orthorhombic Li3UO3N (No. 69), temperature: 300
functional: PET-OMat, anharmonic (SCPH), static frequency at 300 K, on a structure that the potential relaxed and DFT didn't
static ω(Γ) of the lowest optical branch at room temperature (SCPH, MLIP): 40 1/cm

hexagonal Mg2SbN (No. 194), temperature: 300
functional: PET-OMat, anharmonic (SCPH), static frequency at 300 K, on a structure that the potential relaxed and DFT didn't
static ω(Γ) of the lowest optical branch at room temperature (SCPH, MLIP): 30 1/cm